First-principles data

InAs (F-43m) with Se on 3.12% of the As sites (5.6×10²⁰ cm⁻³) (periodic array of neutral dopants, at the undoped r2SCAN+rVV10 lattice, no spin-orbit coupling) was studied in TASK on r2SCAN geometries (remark: the same calculation in HSE06 missed its lab check; the sampled k-points may miss some valleys), where its Fermi level position with respect to the valence band edge (EF − Ev) equals 1.902 eV, its doping-induced increase in optical bandgap equals 1.373 eV, its electron Drude effective mass equals 0.266 m0 and its unscreened Drude plasma energy equals 1.70 eV.

Within r2SCAN on r2SCAN+rVV10 geometries, a C atom (in CO; bonded to O, and to 3 Cu of the surface) of reacted W(CO)6 (split into C5O5W (on Cu) and CO (on Cu)) on bare Cu(111) (coverage 1.14 per nm²) (remark: other products may be lower) is found to have an atoms-in-molecules (AIM) charge on C in the ground state of 0.73 e, a C Bader charge (core-hole state, incl. hole charge) of 0.02 e and a ΔN_Bader of the adsorbate (core-hole state minus ground state, overestimates charge transfer) of 1.17.